DFT results

r2SCAN meta-GGA run on monoclinic Au₂PdBa₈ (C2/m, #12) finished: elastic constant (C11) = 23.9 GPa, elastic constant (C12) = 13.9 GPa, elastic constant (C13) = 9.6 GPa, elastic constant (C22) = 22.2 GPa, elastic constant (C23) = 8.5 GPa, elastic constant (C33) = 27.4 GPa
r2SCAN meta-GGA run on V2Se3 (P-1) finished: elastic constant (C44) = 46.0 GPa, elastic constant (C55) = 44.5 GPa, elastic constant (C66) = 44.6 GPa, elastic constant (C14) = 2.4 GPa, elastic constant (C15) = -5.1 GPa, elastic constant (C16) = 1.0 GPa
r2SCAN meta-GGA run on tetragonal Ru₂LaSiAs (I4mm, #107) finished: elastic constant (C11) = 270 GPa, elastic constant (C12) = 111 GPa, elastic constant (C13) = 74.5 GPa, elastic constant (C33) = 155 GPa, elastic constant (C44) = 82.9 GPa, elastic constant (C66) = 119 GPa
r2SCAN meta-GGA run on orthorhombic GaAuCu (Ama2, #40) finished: elastic constant (C11) = 131 GPa, elastic constant (C12) = 105 GPa, elastic constant (C13) = 133 GPa, elastic constant (C22) = 151 GPa, elastic constant (C23) = 121 GPa, elastic constant (C33) = 184 GPa
r2SCAN+rVV10 run on monoclinic C₆H₄N₂S₃ (Cc, #9) finished: elastic constant (C11) = 20.7 GPa, elastic constant (C12) = 10.0 GPa, elastic constant (C13) = 9.1 GPa, elastic constant (C22) = 17.4 GPa, elastic constant (C23) = 10.7 GPa, elastic constant (C33) = 17.5 GPa
r2SCAN meta-GGA run on VCr2AlB4 (Pmmm) finished: elastic constant (C11) = 549 GPa, elastic constant (C12) = 65.0 GPa, elastic constant (C13) = 88.5 GPa, elastic constant (C22) = 391 GPa, elastic constant (C23) = 85.9 GPa, elastic constant (C33) = 473 GPa
r2SCAN+rVV10 run on monoclinic Ba₅P₅I₃ (C2/m, #12) finished: elastic constant (C44) = 25.1 GPa, elastic constant (C55) = 13.9 GPa, elastic constant (C66) = 13.2 GPa, elastic constant (C15) = 9.4 GPa, elastic constant (C25) = -3.8 GPa, elastic constant (C35) = -4.9 GPa
r2SCAN meta-GGA run on orthorhombic ZnPd₆Fe₂ (Fmmm, #69) finished: elastic constant (C44) = 87.0 GPa, elastic constant (C55) = 51.9 GPa, elastic constant (C66) = 86.6 GPa
r2SCAN meta-GGA run on monoclinic K₃GdP₂O₈ (P2₁/m, #11) finished: elastic constant (C11) = 93.5 GPa, elastic constant (C12) = 25.0 GPa, elastic constant (C13) = 33.4 GPa, elastic constant (C22) = 114 GPa, elastic constant (C23) = 40.1 GPa, elastic constant (C33) = 147 GPa
r2SCAN meta-GGA run on Y2ZrPd3Al3 (Amm2) finished: elastic constant (C11) = 134 GPa, elastic constant (C12) = 101 GPa, elastic constant (C13) = 104 GPa, elastic constant (C22) = 156 GPa, elastic constant (C23) = 75.7 GPa, elastic constant (C33) = 161 GPa
r2SCAN meta-GGA run on orthorhombic Zr₆BCl₁₄ (Cmce, #64) finished: elastic constant (C11) = 49.7 GPa, elastic constant (C12) = 8.4 GPa, elastic constant (C13) = 17.6 GPa, elastic constant (C22) = 38.0 GPa, elastic constant (C23) = 19.2 GPa, elastic constant (C33) = 42.7 GPa
r2SCAN meta-GGA run on triclinic K₃GeO₃NH₂ (P-1, #2) finished: elastic constant (C24) = -10.8 GPa, elastic constant (C25) = -1.8 GPa, elastic constant (C26) = -0.3 GPa, elastic constant (C34) = -7.3 GPa, elastic constant (C35) = -0.6 GPa, elastic constant (C36) = 3.4 GPa
r2SCAN meta-GGA run on orthorhombic Zn₈CuPt₂ (Immm, #71) finished: elastic constant (C11) = 191 GPa, elastic constant (C12) = 101 GPa, elastic constant (C13) = 134 GPa, elastic constant (C22) = 115 GPa, elastic constant (C23) = 106 GPa, elastic constant (C33) = 147 GPa
r2SCAN meta-GGA run on Ni2B (C2/m) finished: elastic constant (C46) = -5.1 GPa
r2SCAN meta-GGA run on monoclinic ZnIr₅Ti₆ (C2/m, #12) finished: elastic constant (C46) = 15.0 GPa
r2SCAN+rVV10 run on rhombohedral Ga₄HgSb₄Te (R3m, #160) finished: elastic constant (C11) = 95.2 GPa, elastic constant (C12) = 31.6 GPa, elastic constant (C13) = 28.5 GPa, elastic constant (C33) = 110 GPa, elastic constant (C44) = 25.2 GPa, elastic constant (C14) = -8.2 GPa
r2SCAN meta-GGA run on monoclinic Cu₂C₂N₃H₂Br₂ (C2/c, #15) finished: elastic constant (C46) = -0.6 GPa
r2SCAN meta-GGA run on monoclinic AuSbO₃ (C2/m, #12) finished: elastic constant (C46) = 2.2 GPa
r2SCAN meta-GGA run on tetragonal InRh₂Nb₂Sb (I-42d, #122) finished: elastic constant (C11) = 253 GPa, elastic constant (C12) = 124 GPa, elastic constant (C13) = 125 GPa, elastic constant (C33) = 252 GPa, elastic constant (C44) = 69.3 GPa, elastic constant (C66) = 70.0 GPa
r2SCAN meta-GGA run on monoclinic ZrCr₂Se₄ (C2/m, #12) finished: elastic constant (C46) = 7.7 GPa
r2SCAN meta-GGA run on tetragonal ZnNi₂MnN (P4/mmm, #123) finished: elastic constant (C11) = 310 GPa, elastic constant (C12) = 127 GPa, elastic constant (C13) = 97.2 GPa, elastic constant (C33) = 378 GPa, elastic constant (C44) = 55.2 GPa, elastic constant (C66) = 63.7 GPa
r2SCAN+rVV10 run on Ag2PS5 (Cm) finished: elastic constant (C44) = 13.5 GPa, elastic constant (C55) = 12.0 GPa, elastic constant (C66) = 7.5 GPa, elastic constant (C15) = 6.7 GPa, elastic constant (C25) = 0.5 GPa, elastic constant (C35) = 2.3 GPa
r2SCAN meta-GGA run on orthorhombic MnCuSbS₄ (Imma, #74) finished: elastic constant (C11) = 122 GPa, elastic constant (C12) = 37.2 GPa, elastic constant (C13) = 60.5 GPa, elastic constant (C22) = 133 GPa, elastic constant (C23) = 71.5 GPa, elastic constant (C33) = 94.3 GPa
r2SCAN meta-GGA run on tetragonal CuNi₄ (I4/m, #87) finished: elastic constant (C16) = -37.7 GPa
r2SCAN meta-GGA run on Fe5Pt4 (I4/mmm) finished: elastic constant (C11) = 345 GPa, elastic constant (C12) = 116 GPa, elastic constant (C13) = 168 GPa, elastic constant (C33) = 273 GPa, elastic constant (C44) = 81.0 GPa, elastic constant (C66) = 33.9 GPa
r2SCAN meta-GGA run on SrCu4Ag (Cmmm) finished: elastic constant (C11) = 133 GPa, elastic constant (C12) = 57.0 GPa, elastic constant (C13) = 80.5 GPa, elastic constant (C22) = 128 GPa, elastic constant (C23) = 50.7 GPa, elastic constant (C33) = 155 GPa
r2SCAN meta-GGA run on cubic Bi₂Mg₆N (Fm-3m, #225) finished: elastic constant (C11) = 60.1 GPa, elastic constant (C12) = 48.9 GPa, elastic constant (C44) = 5.7 GPa
r2SCAN meta-GGA run on YPd2GeSi (I4mm) finished: elastic constant (C11) = 196 GPa, elastic constant (C12) = 72.5 GPa, elastic constant (C13) = 115 GPa, elastic constant (C33) = 209 GPa, elastic constant (C44) = 59.6 GPa, elastic constant (C66) = 38.9 GPa
r2SCAN meta-GGA run on hexagonal Ag₃Y₃Ge₂Si (P-62m, #189) finished: elastic constant (C11) = 161 GPa, elastic constant (C12) = 52.3 GPa, elastic constant (C13) = 59.4 GPa, elastic constant (C33) = 168 GPa, elastic constant (C44) = 67.6 GPa
r2SCAN+U run on V3O4F2 (Pc) finished: elastic constant (C11) = 223 GPa, elastic constant (C12) = 149 GPa, elastic constant (C13) = 131 GPa, elastic constant (C22) = 236 GPa, elastic constant (C23) = 139 GPa, elastic constant (C33) = 359 GPa
r2SCAN meta-GGA run on triclinic W₄V₅Nb₂ (P-1, #2) finished: elastic constant (C45) = -7.1 GPa, elastic constant (C46) = 12.6 GPa, elastic constant (C56) = -3.0 GPa
r2SCAN+rVV10 run on orthorhombic Cd(NO₃)₂·4H₂O (Fdd2, #43) finished: elastic constant (C11) = 37.3 GPa, elastic constant (C12) = 24.4 GPa, elastic constant (C13) = 17.8 GPa, elastic constant (C22) = 59.6 GPa, elastic constant (C23) = 19.5 GPa, elastic constant (C33) = 37.0 GPa